ilmenite-type NaMgCl3 was studied in r²SCAN, where its electron band mass equals 0.40 m₀.
PdAuF6 [P21/c, no. 14] was studied in r²SCAN, where its electron band mass equals 4.10 m₀.
RhPoBr [C2/m, no. 12] was studied in r2SCAN+rVV10, where its electron band mass equals 0.38 m₀.
Within r2SCAN+rVV10, C14H16N6O2 [Cc, no. 9] is found to have an electron band mass of 22.00 m₀.